First-principles data

* In-Ga-Zn oxide (amorphous, 3:2:1 metal atomic ratio), O atom (bonded to 1 In, 1 Ga and 1 Zn; 3.15 Å from the defect) at an O vacancy with one H 2.9 Å away (charge -1; as H on metal; the missing O was bonded to 1 In, 1 Ga and 2 Zn; the metals nearest to the vacant site are Ga at 1.7 Å, In at 1.9 Å, Zn at 2.2 Å, Zn at 2.3 Å and In at 3.6 Å): HSE06 on r²SCAN geometries (remark: such values missed their lab check; a learned potential made the glass; it may ionize in a larger cell; metals trap two of the electrons, and in HSE06 such forms are almost never as stable as charge +1) ¹⁷O quadrupolar coupling constant C_Q 4.87 MHz
* amorphous gallium zinc oxide with an atomic Ga:Zn ratio of 1:1, O atom (bonded to 1 Ga and 2 Zn at 1.82 to 1.96 Å), defect-free quenched configuration #3: DFT-r2SCAN (remark: such values missed their lab check; a learned potential made the glass) ¹⁷O quadrupolar coupling constant C_Q 4.88 MHz, quadrupolar asymmetry parameter η_Q 0.31
* amorphous indium gallium oxide with an atomic In:Ga ratio of 2:1, O atom (bonded to 3 In; 3.44 Å from the defect) at interstitial H (charge -1; as H on metal; nearest metals In at 1.8 Å, In at 2.3 Å, Ga at 2.5 Å, In at 3.2 Å and Ga at 3.5 Å): LAK on r²SCAN geometries (remark: such values missed their lab check; a learned potential made the glass; usually not the lowest form at this charge) ¹⁷O quadrupolar coupling constant C_Q 2.02 MHz
* amorphous indium zinc oxide with an atomic In:Zn ratio of 5:1, O atom (bonded to 2 In and 1 Zn; 3.63 Å from the defect) at an O vacancy holding one H (charge +1; as H on metal; the missing O was bonded to 4 In; nearest metals In at 2.0 Å, In at 2.4 Å, In at 2.5 Å, In at 2.7 Å and Zn at 3.1 Å): HSE06 on r²SCAN geometries (remark: such values missed their lab check; a learned potential made the glass) ¹⁷O quadrupolar coupling constant C_Q 5.38 MHz
* amorphous-phase Ga2O3, O atom (of a hydroxyl; neighbours Ga at 1.89 Å (which has 4 O), Ga at 2.00 Å (4 O); H at 1.035 Å; 1.03 Å from the defect) at an O vacancy holding two H (charge +2; as one H on metal and a hydroxyl; the missing O was bonded to 3 Ga; nearest metals Ga at 1.8 Å, Ga at 1.8 Å, Ga at 2.3 Å, Ga at 2.9 Å and Ga at 3.3 Å): DFT-r2SCAN (remark: such values missed their lab check; a learned potential made the glass) ¹⁷O quadrupolar coupling constant C_Q 5.34 MHz, quadrupolar asymmetry parameter η_Q 0.42
* amorphous indium gallium oxide with an atomic In:Ga ratio of 1:5, O atom (bonded to 3 Ga at 1.88 to 1.94 Å), defect-free quenched configuration #7: HSE06 on r²SCAN geometries (remark: such values missed their lab check; a learned potential made the glass) ¹⁷O quadrupolar coupling constant C_Q 5.00 MHz
* amorphous In-Ga-Zn oxide (In:Ga:Zn = 2:1:3), O atom (bonded to 1 Ga and 3 Zn; 3.48 Å from the defect) at an O vacancy (charge 0; the missing O was bonded to 2 In and 1 Zn; nearest metals Zn at 1.3 Å, In at 2.1 Å, In at 2.2 Å, Ga at 2.9 Å and Ga at 3.0 Å): DFT-r2SCAN (remark: such values missed their lab check; a learned potential made the glass) ¹⁷O quadrupolar coupling constant C_Q -2.82 MHz, quadrupolar asymmetry parameter η_Q 0.74
* amorphous In-Ga-Zn oxide (In:Ga:Zn = 3:1:2), O atom (bonded to 3 In and 1 Zn; 3.24 Å from the defect) at an O vacancy with one H 2.0 Å away (charge -1; as H on metal; the missing O was bonded to 3 In; the metals nearest to the vacant site are In at 1.7 Å, In at 1.7 Å, In at 2.2 Å, Ga at 3.6 Å and Ga at 3.6 Å): LAK on r²SCAN geometries (remark: such values missed their lab check; a learned potential made the glass; metals trap two of the electrons, and in HSE06 such forms are almost never as stable as charge +1) ¹⁷O quadrupolar coupling constant C_Q 1.62 MHz
* In-Ga-Zn oxide (amorphous, 5:1:6 metal atomic ratio), O atom (bonded to 1 Ga and 2 Zn at 1.82 to 1.94 Å), defect-free quenched configuration #6: DFT-r2SCAN (remark: such values missed their lab check; a learned potential made the glass) ¹⁷O quadrupolar coupling constant C_Q 3.06 MHz, quadrupolar asymmetry parameter η_Q 0.84
* In-Ga-Zn oxide (amorphous, 1:1:2 metal atomic ratio), O atom (bonded to 1 In and 2 Ga; 2.29 Å from the defect) at an O vacancy holding one H (charge -1; as H on metal; the missing O was bonded to 1 In, 1 Ga and 2 Zn; nearest metals In at 1.6 Å, Ga at 1.6 Å, Zn at 2.5 Å, Ga at 2.9 Å and Zn at 2.9 Å): DFT-r2SCAN (remark: such values missed their lab check; a learned potential made the glass; metals trap two of the electrons, and in HSE06 such forms are almost never as stable as charge +1) ¹⁷O quadrupolar coupling constant C_Q 5.40 MHz, quadrupolar asymmetry parameter η_Q 0.40
* amorphous In-Ga-Zn oxide (In:Ga:Zn = 2:3:1), O atom (bonded to 1 In, 1 Ga and 2 Zn at 1.91 to 2.20 Å), defect-free, quenched sample 3: HSE06 on r²SCAN geometries (remark: such values missed their lab check; a learned potential made the glass) ¹⁷O quadrupolar coupling constant C_Q 2.45 MHz
* amorphous gallium zinc oxide with an atomic Ga:Zn ratio of 5:1, O atom (bonded to 3 Ga; 3.61 Å from the defect) at interstitial H (charge -1; as a hydroxyl; nearest metals Ga at 2.4 Å, Ga at 2.5 Å, Ga at 2.5 Å, Ga at 2.7 Å and Ga at 2.9 Å): DFT-r2SCAN (remark: such values missed their lab check; a learned potential made the glass; metals trap two of the electrons; includes a lasting rearrangement of the glass) ¹⁷O quadrupolar coupling constant C_Q 5.15 MHz, quadrupolar asymmetry parameter η_Q 0.49